[rev-vdW-DF2] bare Mo(110), band of the up-and-down vibration of H bonded to three Mo (mixed with the in-plane vibration of H bonded to three Mo; one mode per cell) at the reacting site after the step SiHMe3 → SiMe3* + H*, 1.1 nm² cell (remark: not checked against measurements; the product may have lower forms): infrared intensity per cell for polarization perpendicular to the surface = 0.2 km/mol